La3O3Sb in Pnma by r2SCAN meta-GGA → E_f -3.08 eV atom⁻¹
Ge2NaSr2 in P4/mbm by r2SCAN meta-GGA → mean atomic volume 30.0 Å^3/atom
CaO3Zr(0001) surface in R-3 by r2SCAN meta-GGA → ionization potential (IP) 4.38 eV
AgAlAs4Si2 in I-4, temperature: 300, grain: 50 by Boltzmann equation in r²SCAN → BTE-calculated mean phonon thermal conductivity κ_ph at 300 K using the r²SCAN functional 11.30 W m⁻¹ K⁻¹, minimum over directions of the lattice thermal conductivity κ_l at 300 K from r2SCAN Boltzmann transport 9.65 W m⁻¹ K⁻¹, ratio of maximum to minimum directional lattice thermal conductivity at 300 K from the Boltzmann transport equation with the r2SCAN functional 1.26, mean relative phonon linewidth at 300 K (BTE, r2SCAN) 0.66 %, fraction of the phonon thermal conductivity carried by interband tunneling at 300 K (r2SCAN BTE) 0.71 %, r2SCAN orientationally averaged lattice thermal conductivity κ_lat for 50 nm grains at 300 K 3.8 W m⁻¹ K⁻¹
Co3Ge2Zr in C2/m by r²SCAN+DMFT at 600 K with a fixed double counting → sensitivity of the electrical resistivity to a factor-of-ten decrease in the assumed scattering rate 70 %
FeNi2S3 in Pnma, gap: HSE06, wavelength: 193, period: 100, width: 30, height: 150 by r²SCAN, with independent particles → refractive index n of the film at 193 nm 2.31, extinction coefficient k of the film at 193 nm 1.51
O6SnTeZn in P4_2nm, temperature: 300 by Boltzmann equation in the hybrid HSE06 → HSE06 lattice thermal conductivity κ_lat at 300 K, averaged over x, y and z 14.5 W m⁻¹ K⁻¹, lattice thermal conductivity along the least conductive direction at 300 K (BTE, HSE06) 14.46 W m⁻¹ K⁻¹, HSE06 Boltzmann-transport lattice thermal conductivity anisotropy (highest/lowest direction) at 300 K 1.00, average phonon broadening relative to mode frequency at 300 K from the BTE with the HSE06 hybrid functional 1.25 %, off-diagonal share of the lattice thermal conductivity at 300 K in an HSE06 BTE calculation 2.50 %
Cu3Lu4Sn4Zn in P3m1 by r2SCAN meta-GGA → r2SCAN plasma frequency 3.10 eV, line resistivity at 8 nm linewidth and 300 K (square cross-section, r2SCAN) 37.8 uOhm cm, ρ_ph(77 K) from Ziman's formula with r2SCAN 5.63 uOhm cm, Drude momentum relaxation time at T = 300 K calculated with r²SCAN 17.5 fs, temperature coefficient of resistivity (TCR) due to electron-phonon scattering at 300 K, calculated with r2SCAN 0.348 % per K, resistivity anisotropy ρ_max/ρ_min (r2SCAN) 3.78
Re8RuOs in Pm by r2SCAN meta-GGA → total magnetic moment per atom 0.00 μ_B/atom
IrSbTh in F-43m, temperature: 900, bands: hse06, carriers: holes, doping: 19 by r²SCAN's bands fitted to HSE06's (with spin-orbit coupling) → E_g of the adopted band structure in HSE06 with spin-orbit interaction 0.92 eV
AlCd2GaSb2Te2 in Pm by DD-r²SCANH with spin-orbit coupling → calculated band gap 1.33 eV
Br2Pr in I4/mmm by rev-vdW-DF2 → E_f -1.77 eV atom⁻¹